Mg+Ta co-substituted rocksalt GaN (cation-site fractions: 25% Mg, 12.5% Ta), unstressed, disorder represented by a single Ga30Mg12Ta6N48 quasirandom cell; r2SCAN+rVV10 (remark: the same calculation in HSE06 missed its lab check); calculated band gap Eg (counting any defect levels) 2.24 eV
polar o-Hf0.5Zr0.5O2 with 9.38% of the cations replaced by Mn and 4.69% of the O sites left vacant as compensation, unstressed, disorder represented by a single Zr15Hf14Mn3O61 quasirandom cell; HSE06 on r2SCAN+rVV10 geometries (remark: not checked against measurements); calculated band gap Eg (counting any defect levels) 3.17 eV
HfO2:Ce (Pca2₁, Ce on 6.25% of cation sites), (001) film, +1% biaxial strain, one Hf30Ce2O64 SQS; HSE06 on r2SCAN+rVV10 geometries (remark: not checked against measurements); calculated band gap Eg (counting any defect levels) 3.94 eV
layered hexagonal phase of GaN with germanium on 18.8% of the cation sites and a compensating cation-vacancy concentration of 6.25% of those sites, constrained to stay flat, unstressed, disorder represented by a single Ga36Ge9N48 quasirandom cell; HSE06 on r2SCAN+rVV10 geometries (remark: this method missed its lab check); calculated band gap Eg (counting any defect levels) 2.45 eV
zinc blende GaN with Zn on 16.7% of the cation sites and Nb on 8.33% of the cation sites, stress-free, one quasi-random Ga36Zn8Nb4N48 cell; DFT-r2SCAN (remark: the same calculation in HSE06 missed its lab check); calculated band gap Eg (counting any defect levels) 0.83 eV
an antiparallel bilayer of PtSe2 on GaSe in AbbA CbA stacking, sites lettered from the bottom, anions in capitals, strained to a common lattice; HSE06 on r2SCAN+rVV10 geometries (remark: not checked against measurements); calculated band gap Eg 1.75 eV
wurtzite Al0.67Sc0.33N alloyed with B at 16.7% of the cation sites, +1% biaxially strained (0001) film, disorder represented by a single Al24Sc16B8N48 SQS, concerted polarization flip through the flat-layered hexagonal structure; HSE06 on r2SCAN+rVV10 geometries; calculated band gap Eg (at the transition state) 2.55 eV
layered hexagonal (held flat) Al0.67Sc0.33N with Ga on 50% of the cation sites, stress-free, one quasi-random Ga24Sc16Al8N48 cell; DFT (LDA) (remark: the same calculation in HSE06 missed its lab check); calculated band gap Eg (counting any defect levels) 1.77 eV
P21/c Hf0.5Zr0.5O2 with 18.8% of the cations replaced by Ge, unstressed, disorder represented by a single Hf13Zr13Ge6O64 quasirandom cell; DFT-HSE06 (remark: not checked against measurements; the monoclinic phase is strongly distorted); calculated band gap Eg (counting any defect levels) 5.19 eV
wurtzite AlN alloyed with Gd at 41.7% of the cation sites, zero pressure, single Al28Gd20N48 SQS realization, uniform (no nucleation or domain walls) switching through the layered hexagonal structure; HSE06 on r2SCAN+rVV10 geometries (remark: 4f levels left out); calculated band gap Eg (at the transition state) 2.03 eV
orthorhombic antipolar ZrO2 (space group No. 61, Pbca) containing cerium on 6.25% of its cation sites, εxx = εyy = -1% referred to the polar phase's (111) plane, this phase's own lowest-energy orientation, one SQS realization, Zr30Ce2O64; DFT-r2SCAN (remark: not checked against measurements); calculated band gap Eg (counting any defect levels) 2.53 eV
antipolar orthorhombic HfO2 (space group Pbca) in which aluminum and titanium substitute for 6.25% and 3.12% of the cations, respectively, and 1.56% of the oxygen sites are left empty to compensate, unstressed, disorder represented by a single Hf29Al2TiO63 quasirandom cell; r2SCAN+rVV10 (remark: not checked against measurements); calculated band gap Eg (counting any defect levels) 3.46 eV
rock salt Zn0.67Mg0.33O with uncompensated vacancies on 2.08% of the O sites, unstressed, disorder represented by a single Zn32Mg16O47 quasirandom cell; HSE06 on r2SCAN+rVV10 geometries (remark: this method missed its lab check); calculated band gap Eg (counting any defect levels) 2.41 eV
monolayer NbOCl2 in the NbOI2 structure, relaxed from a polar initial structure; HSE06 on r2SCAN+rVV10 geometries (remark: not checked against measurements); calculated band gap Eg 1.87 eV
TiO2:Ge (rutile, 1 Ge_Ti in 8 f.u.), P1 film, (110) orientation, epitaxially clamped to SnO2; HSE06 on r2SCAN+rVV10 geometries (remark: not checked against measurements; for one orientation of the dopants); calculated band gap Eg 3.49 eV
anatase TiO2 supercell of 8 formula units with 1 Ga and 1 P substituting for Ti, space group P1, fully optimized lattice, most stable atomic arrangement found; DFT (LDA) (remark: not checked against measurements); calculated band gap Eg 2.14 eV